| Formula | Space group | System | Functional | Remark | Result |
|---|---|---|---|---|---|
| InGaZnO4 in the amorphous phase | - | O atom (bonded to 2 In and 1 Ga; 2.68 Å from the defect) at an O vacancy holding one H (charge +1; as H on metal; the missing O was bonded to 3 In and 1 Zn; nearest metals Zn at 2.1 Å, In at 2.1 Å, In at 2.6 Å, In at 2.8 Å and Ga at 3.0 Å) | DFT-r2SCAN | not checked against measurements; a learned potential made the glass; the structure isn't a minimum in HSE06; without the cell's charged background, about 0.2 eV higher per unit of positive charge; with the core hole its sign may differ | initial-state O 1s core-level binding energy shift relative to the O average in the defect-free film -0.21 eV; initial-state O 1s core-level binding energy shift relative to the same atom in the defect-free structure 0.19 eV |
| BCl on the (0001) surface of ruthenium | - | - | optB88-vdW//rev-vdW-DF2 | the same calculation in rev-vdW-DF2 missed its lab check | formation energy w.r.t. BH3(g) + HCl(g) + H2(g) -2.50 eV |
| α-cristobalite SiO2(101) surface with 4.9 single silanol groups per nm² | - | O atom (in ClH3MoO3; bonded to H and Mo; donating an H bond to O) of the adsorbed product of the step O-MoCl2(OH)2* + H2O → O-MoCl(OH)3* + HCl (earlier: MoCl5 binds at O-H and loses Cl as HCl, then H2O replaces the grafted group's Cl with OH, releasing HCl (twice)), adsorbed at a surface density of 0.61 × 10¹⁴ per cm² | HSE06 ΔSCF on r²SCAN+rVV10 geometries | not checked against measurements; the product may have lower forms | XPS chemical shift of O 1s vs. O bonded to 2 H in H2O(g) -2.52 eV |
| monoclinic HfO2 | - | Ag_{i} defect, M_tot = 0 μ_B at q = +1, M_tot = 1 μ_B at q = 0 | DFT-HSE06 | one charge is never the lowest (negative U); the host also self-traps holes; such energies were too low in their lab check | vertical emission energy for radiative capture of a hole by the defect in charge state 0 3.90 eV |
| Si(111), with one H on each top Si atom | - | etch step (*Si)3Si• + SF4(g) → (*Si)3SiF + SF3(g) (the dangling bond taking F from SF4), 1.15 nm² cell | HSE06-D3(BJ)//r²SCAN+rVV10 | not checked against measurements; a structure isn't fully relaxed | ΔE_rxn with reactants and products at infinite separation -1.64 eV |
| Y/Nb co-substituted Pca2₁ ZrO2 (Y on 12.5% of cation sites, Nb on 12.5% of cation sites) | - | unstressed, one Zr24Y4Nb4O64 special quasi-random structure, single-domain, long axis labelled 1, positive 3 along the polarization relative to the fluorite parent phase | DFT-PBEsol | not checked against measurements | piezoelectric tensor element e33 -1.84 C m⁻²; piezoelectric tensor element e31 -2.08 C m⁻²; piezoelectric tensor element e32 -1.99 C m⁻²; piezoelectric tensor element e15 -0.32 C m⁻²; piezoelectric tensor element e24 0.87 C m⁻² |
| the reaction Mo(CO)6* + O* → Mo(CO)5* + CO2* on Mo(111) | - | - | rev-vdW-DF2 | this method puts whole depositions too far uphill | reaction energy for separately adsorbed reactants and products -0.49 eV |
| zinc-blende Ge0.5Si0.5 | - | Zn_{Si} defect, ordered host, 1×10²⁰ defects per cm³ in charge state -2, excluding free-carrier scattering | HSE06 (partly with r²SCAN force constants) + T-matrix and Boltzmann transport | the same calculation in r2SCAN missed its lab check on dopants that give free carriers; the real, disordered material conducts heat much less well | average mass-only phonon-defect scattering rate at 0.5 THz 0.0025 ns⁻¹; average mass-only phonon-defect scattering rate at 1 THz 0.045 ns⁻¹; average mass-only phonon-defect scattering rate at 1.5 THz 0.29 ns⁻¹; average mass-only phonon-defect scattering rate at 2 THz 1.4 ns⁻¹; average mass-only phonon-defect scattering rate at 3 THz 16 ns⁻¹; average mass-only phonon-defect scattering rate at 4 THz 8.6 ns⁻¹ |
| elementary step CH2CHCHO* + O* → CHCHCHO* + OH* on Cu(111) | - | - | r²SCAN+rVV10//rev-vdW-DF2 | the same calculation in rev-vdW-DF2 missed its lab check | activation barrier with respect to the separately adsorbed reactants 1.11 eV |
| 4H-SiC | P63mc | Cu on Si's site, 4H polytype, charge -1, spin 1, on the hexagonal site of Si, about C3v symmetry, nucleus: C with 3 Si at 1.84 to 1.85 Å and 1 Cu at 2.02 Å, 2.02 Å from the atom with the most spin, mean of 3 alike | r²SCAN on HSE06 geometries | not fully relaxed | spin-up minus spin-down electron count in the atom's Voronoi cell 0.307 electrons |
| the aqueous cleavage of the Si-O bond of SiF3-OSiH3 (a cluster model of SiO2) by OH⁻ with N(CH3)4⁺ | - | 3 further explicit waters, etchant at 1 mol/L, its parts already together, associative path | B3LYP-D4/C-PCM | this method missed its lab check | free energy difference at 25 °C between the two points that fix the ωB97M-V barrier (upper minus lower) 69.5 kJ/mol |
| α-Al2O3 (0001), hydroxylated to 15.3 bridging OH per nm², with 2.9 HCl adsorbed per nm² | - | cell area 1.37 nm² | r²SCAN+rVV10 | - | mean atoms-in-molecules (AIM) charge by Bader partitioning for added Cl with H coordination number 1 -0.60 e; average Cl-H distance for added Cl with 1 bonded H neighbors 1.542 Å |